Relaxed structures from a DFT study of an O vacancy near the interface of amorphous Al2O3 on SnO(001)

They can include metastable forms and reference structures, such as a clean host or a free molecule. Learned potentials proposed many of the starting structures, and made any amorphous part.

A periodic cell (Al100O245Sn96), relaxed in HSE06+D3(BJ):
441
Lattice="10.7281 10.7281 0 -10.7281 10.7281 0 0 0 28.4067" pbc="T T T"
Sn 1.728 1.995 1.746
Sn 4.531 4.593 1.7
Sn -0.787 4.687 1.687
Sn -3.587 7.34 1.688
Sn 7.146 7.339 1.673
Sn -1.057 10.07 1.687
Sn 9.674 10.072 1.701
Sn -3.657 12.659 1.714
Sn 7.071 12.664 1.706
Sn 4.535 15.326 1.704
Sn -0.788 15.415 1.682
Sn 1.804 7.394 1.826
Sn 1.729 12.723 1.757
Sn -6.456 9.971 1.892
Sn 4.256 9.986 1.871
Sn 1.814 18.146 1.86
O -2.188 3.326 2.738
O -2.186 14.055 2.738
O 5.923 5.931 2.841
O -2.126 6.013 2.821
O 3.233 5.997 2.818
O -5.042 8.603 2.849
O 5.677 8.614 2.809
O 0.323 8.755 2.805
O 0.271 11.429 2.849
O -2.122 16.739 2.814
O 3.232 16.733 2.821
O 0.327 19.49 2.836
O 0.269 0.704 2.852
O 3.176 3.309 2.909
O -4.81 5.924 2.855
O 0.567 6.075 2.929
O -2.351 8.698 2.917
O 8.377 8.693 2.918
O -5.105 11.288 2.879
O 5.616 11.293 2.86
O 3.177 14.038 2.908
O 0.571 16.809 2.919
O 0.483 3.384 2.973
O -7.793 11.363 2.995
O -2.433 11.395 2.984
O 2.933 11.364 3.004
O 8.293 11.389 2.972
O -4.873 13.971 2.961
O 5.856 13.97 2.958
O 0.489 14.112 2.964
O 2.999 8.658 3.124
O -7.721 8.661 3.165
Sn -0.978 2.024 4.012
Sn -3.483 4.626 3.973
Sn 1.861 4.67 4.044
Sn 4.503 7.26 4.036
Sn -0.92 7.372 3.998
Sn -3.7 9.996 4.044
Sn 7.016 9.994 4.027
Sn -0.979 12.748 4.012
Sn -3.483 15.359 3.967
Sn 1.86 15.401 4.041
Sn -0.925 18.097 4.003
Sn -6.222 7.251 4.062
Sn -9.144 10.075 4.098
Sn 1.579 10.058 4.083
Sn -6.309 12.691 4.071
Sn 4.423 12.69 4.07
Sn 1.753 1.916 6.531
Sn -0.805 4.595 6.516
Sn 4.558 4.564 6.527
Sn -3.552 7.258 6.522
Sn 1.812 7.28 6.526
Sn 7.175 7.258 6.52
Sn -6.367 9.928 6.534
Sn 4.359 9.928 6.53
Sn -1.006 9.956 6.525
Sn 9.721 9.956 6.527
Sn -3.614 12.618 6.524
Sn 1.754 12.641 6.531
Sn 7.114 12.618 6.523
Sn -0.806 15.323 6.515
Sn 4.558 15.291 6.529
Sn 1.812 18.009 6.529
O 0.326 0.579 7.629
O -2.177 3.239 7.6
O 3.185 3.235 7.639
O -2.129 5.925 7.643
O 3.237 5.919 7.629
O -4.987 8.578 7.618
O 0.371 8.624 7.611
O 5.739 8.579 7.613
O -5.04 11.258 7.636
O 0.327 11.306 7.63
O 5.688 11.258 7.633
O -2.176 13.967 7.601
O 3.185 13.961 7.639
O 3.236 16.646 7.63
O -2.129 16.653 7.641
O 0.37 19.352 7.614
O 0.497 3.261 7.732
O -4.806 5.896 7.692
O 0.56 5.943 7.697
O -2.303 8.601 7.735
O 8.424 8.601 7.735
O -7.725 11.282 7.699
O -2.361 11.29 7.721
O 3.003 11.281 7.699
O 8.366 11.289 7.72
O -4.86 13.943 7.739
O 5.868 13.941 7.739
O 0.498 13.987 7.728
O -4.806 16.626 7.691
O 0.56 16.671 7.697
O -7.665 8.596 7.766
O 3.063 8.596 7.763
Sn -0.93 1.903 8.794
Sn -3.481 4.564 8.798
Sn 1.878 4.589 8.801
Sn -6.23 7.24 8.805
Sn 4.498 7.242 8.803
Sn -0.868 7.266 8.802
Sn -9.049 9.948 8.806
Sn -3.683 9.929 8.809
Sn 1.68 9.946 8.806
Sn 7.042 9.929 8.807
Sn -6.289 12.606 8.81
Sn -0.93 12.631 8.794
Sn 4.439 12.604 8.81
Sn -3.481 15.294 8.797
Sn 1.878 15.315 8.801
Sn -0.871 17.993 8.802
Sn -0.771 4.447 11.246
Sn -0.771 15.173 11.242
Sn 1.784 1.799 11.262
Sn -3.573 7.212 11.306
Sn 1.913 7.207 11.286
Sn 7.152 7.212 11.303
Sn -1.004 9.91 11.289
Sn 9.723 9.911 11.288
Sn -3.607 12.543 11.323
Sn 1.784 12.525 11.26
Sn 7.122 12.543 11.323
Sn -6.089 15.229 11.283
Sn 4.64 15.229 11.282
Sn 1.914 17.934 11.284
Sn -6.356 9.87 11.352
Sn 4.372 9.87 11.352
O -7.477 13.868 12.317
O 3.251 13.868 12.314
O 0.313 0.5 12.356
O -2.135 3.148 12.372
O -2.057 5.835 12.357
O 3.304 5.843 12.375
O 0.624 5.857 12.421
O -4.958 8.543 12.434
O 0.374 8.523 12.36
O 5.769 8.543 12.432
O 0.313 11.228 12.356
O -2.134 13.876 12.37
O -2.058 16.562 12.35
O 0.624 16.583 12.418
O 3.303 16.569 12.375
O 0.374 19.25 12.357
O 0.552 3.16 12.47
O -4.736 5.841 12.482
O -7.735 11.212 12.504
O -5.046 11.215 12.455
O -2.377 11.176 12.495
O 2.994 11.212 12.504
O 5.682 11.215 12.456
O 8.351 11.176 12.495
O 0.553 13.887 12.466
O -4.736 16.57 12.481
O -7.655 8.521 12.597
O -2.273 8.48 12.591
O 3.072 8.522 12.598
O 8.454 8.48 12.588
O -4.818 13.895 12.555
O 5.91 13.895 12.555
Sn -0.819 7.152 13.361
Sn -0.82 17.878 13.355
Sn 1.968 4.46 13.513
Sn 1.968 15.185 13.508
Sn -0.881 1.842 13.607
Sn -3.435 4.493 13.616
Sn -9.052 9.899 13.636
Sn -3.682 9.881 13.641
Sn 1.677 9.899 13.638
Sn 7.045 9.88 13.64
Sn -6.291 12.571 13.634
Sn -0.881 12.57 13.606
Sn 4.437 12.57 13.633
Sn -3.434 15.221 13.613
Sn -6.209 7.164 13.666
Sn 4.519 7.165 13.666
O -0.231 15.294 15.646
O -0.23 4.575 15.65
Al -0.312 6.535 15.901
Al -0.315 17.255 15.89
O 1.521 6.274 16.084
O 1.52 16.998 16.065
O -7.637 8.815 16.427
O 3.088 8.815 16.441
Al 1.38 15.277 16.548
Al 1.377 4.553 16.561
O 0.109 8.213 16.679
O 0.107 18.935 16.667
O -1.772 6.071 16.936
O -1.773 16.793 16.927
O 2.586 3.479 17.017
Al 1.884 7.736 16.976
O 2.589 14.21 17.024
Al 1.884 18.462 16.953
Al -1.178 4.402 17.13
Al -1.175 15.124 17.129
O 0.562 1.62 17.326
O -1.828 10.787 17.337
O 8.894 10.784 17.32
O 0.562 12.357 17.343
O -2.076 2.988 17.604
Al -6.853 9.796 17.592
Al 3.872 9.797 17.604
O -2.073 13.716 17.621
Al -0.851 20.03 17.647
Al -0.845 9.304 17.666
O -4.905 14.773 17.697
O 5.828 14.776 17.681
Al -8.541 12.739 17.816
Al 2.189 12.742 17.823
Al -1.026 1.53 17.899
O -7.339 11.439 17.895
O 3.389 11.441 17.904
Al -1.024 12.259 17.924
O -2.406 8.554 17.984
O 8.318 8.552 17.973
O -5.062 9.421 17.982
O 5.661 9.419 17.988
O 0.297 4.732 18.079
O 0.304 15.461 18.071
Al -3.38 10.227 18.203
Al 7.344 10.227 18.195
Al -2.351 6.864 18.398
Al -3.752 13.72 18.405
Al 6.977 13.72 18.393
Al -2.358 17.588 18.386
O -6.344 6.706 18.491
O 4.373 6.709 18.51
O 1.73 7.135 18.676
O -4.004 11.975 18.718
O 6.722 11.976 18.71
O 1.741 17.854 18.652
O -3.955 6.648 18.917
O -3.96 17.373 18.91
Al -4.979 5.159 19.02
Al -5.176 7.918 18.976
Al 5.55 7.915 18.981
Al -4.981 15.884 19.037
O -7.659 9.333 19.11
O 3.063 9.339 19.124
O -0.01 9.442 19.234
O -0.012 20.174 19.212
Al 0.518 5.937 19.396
Al 0.51 16.673 19.376
O -1.132 1.245 19.617
O -1.247 6.224 19.606
O -1.127 11.964 19.642
O -1.259 16.942 19.592
Al 3.245 6.187 19.721
O -8.513 12.69 19.677
O 2.216 12.693 19.686
Al 3.245 16.916 19.692
O -3.64 4.098 19.814
Al -7.705 11.025 19.817
Al 3.024 11.026 19.829
O -3.641 14.824 19.827
Al 1.592 19.327 19.929
Al 1.595 8.596 19.954
O -3.04 10.13 19.985
O 7.689 10.131 19.977
O 1.915 5.026 20.176
O 1.903 15.771 20.196
O 4.58 5.173 20.445
O 4.571 15.891 20.421
Al -1.177 10.096 20.475
Al 9.55 10.102 20.455
Al -4.3 11.519 20.478
Al 6.435 11.521 20.474
O 4.573 11.34 20.65
O -5.039 8.412 20.7
O 5.701 8.406 20.705
O -6.162 11.339 20.651
Al 2.106 3.331 20.8
O 0.563 7.306 20.819
Al 2.104 14.062 20.803
O 0.554 18.031 20.775
O 3.002 18.107 21.032
Al -0.733 2.039 21.085
O 3.003 7.388 21.055
O -8.833 10.019 21.079
O 1.904 10.02 21.107
Al -0.725 12.75 21.114
O -1.786 8.489 21.326
O -1.779 19.219 21.312
Al -1.306 6.707 21.378
O -4.474 13.033 21.438
O 6.259 13.038 21.428
Al -1.306 17.435 21.364
Al -3.5 9.023 21.53
Al 7.239 9.024 21.532
O 0.577 3.086 21.579
Al -3.472 3.902 21.576
O 0.579 13.816 21.586
Al -3.474 14.622 21.588
O -1.872 3.167 21.82
O 10.072 11.147 21.84
O -7.16 13.917 21.796
O -1.872 13.885 21.832
O 3.568 13.919 21.796
O -2.855 5.822 21.9
Al -6.262 7.943 21.907
Al 4.48 7.933 21.911
O -0.637 11.13 21.865
O -2.846 16.549 21.905
Al -6.103 12.544 21.963
Al 4.633 12.549 21.956
Al 1.478 6.473 22.143
O -3.89 10.69 22.105
O 6.855 10.695 22.104
Al 1.495 17.179 22.065
Al 4.343 4.86 22.229
Al 4.345 15.59 22.207
O -0.139 16.339 22.339
O -0.146 5.609 22.354
O -5.74 6.506 22.715
O 4.999 6.505 22.734
Al -8.63 9.5 22.732
Al 2.123 9.472 22.749
Al -0.613 3.926 22.908
O 2.636 5.308 22.892
Al -0.61 14.658 22.901
O 2.637 16.038 22.888
O -6.872 9.234 22.954
O 3.884 9.234 22.951
O -4.706 15.067 23.008
O 6.013 15.066 22.998
Al -4.004 6.361 23.127
O -3.84 8.251 23.084
O 6.913 8.252 23.09
Al -3.99 17.089 23.135
O 1.499 18.594 23.218
O 1.52 7.873 23.301
O -6.343 11.824 23.549
O 4.39 11.828 23.54
Al -0.223 0.593 23.556
Al -0.233 11.287 23.597
Al -3.371 11.357 23.608
Al 7.383 11.361 23.608
O -9.359 10.63 23.83
O -0.226 2.32 23.904
O 1.36 10.554 23.885
O -0.208 13.027 23.899
O -1.819 10.689 24.106
O 8.94 10.7 24.109
O -3.439 13.012 24.124
O 7.295 13.016 24.12
O -1.608 4.419 24.322
Al -6.072 10.001 24.346
Al 4.687 9.985 24.34
O -1.594 15.13 24.327
Al 2.661 4.863 24.624
O -6.732 14.419 24.63
O 3.996 14.416 24.636
Al 2.671 15.582 24.612
Al -4.866 14.098 24.67
Al 5.866 14.094 24.66
O -3.603 6.639 24.829
O -4.334 10.417 24.818
O 6.418 10.418 24.814
O -3.568 17.367 24.836
Al -3.819 8.447 24.882
Al 6.947 8.448 24.89
Al 1.457 18.192 24.922
Al 1.497 7.59 25.071
Al -6.998 12.583 25.079
Al 3.738 12.58 25.064
O 1.078 4.323 25.182
O -5.606 8.426 25.245
O 1.087 15.054 25.176
O 5.159 8.422 25.254
Al -2.333 3.021 25.402
O 2.938 6.439 25.414
O -0.049 6.762 25.42
Al -2.336 13.724 25.408
O 2.896 17.183 25.4
O -0.046 17.462 25.438
Al 0.494 2.576 25.542
Al 0.509 13.327 25.516
O -7.132 10.635 25.622
O 3.589 10.608 25.59
Al -0.624 5.059 25.661
O -8.638 12.58 25.681
O 2.089 12.573 25.666
Al -0.637 15.773 25.68
Al -9.046 10.746 25.789
Al 1.69 10.76 25.763
O 1.435 19.655 25.796
O -0.044 0.594 25.925
O -3.749 4.041 25.884
Al -1.676 10.585 25.886
Al 9.083 10.612 25.891
O -0.053 11.246 25.881
O -5.44 12.787 25.878
O 5.288 12.778 25.867
O -3.734 14.765 25.888
O -2.298 8.859 25.991
O 8.482 8.868 26.006
Al -3.666 5.725 26.329
Al -6.407 7.227 26.293
Al 4.351 7.207 26.289
Al -3.643 16.448 26.334
O -0.869 3.343 26.421
Al -4.425 11.486 26.417
Al 6.312 11.486 26.413
O -2.715 11.909 26.42
O 8.016 11.913 26.423
O -0.856 14.048 26.42
Al -1.15 7.566 26.613
Al -1.118 18.291 26.646
O -1.954 5.99 26.822
O -1.933 16.708 26.835
O -5.18 6.242 26.98
O 5.584 6.243 26.996
O 3.455 8.242 27.427
O -7.309 8.255 27.426
Al 1.593 8.619 27.426
Al -6.856 10.012 27.378
Al 3.871 9.986 27.351
O 2.078 10.342 27.539
O -5.225 10.535 27.585
O 5.49 10.539 27.569
Al 1.601 19.431 27.583
O -8.605 10.421 27.672
O -0.081 8.242 27.796
O -0.038 18.881 27.865
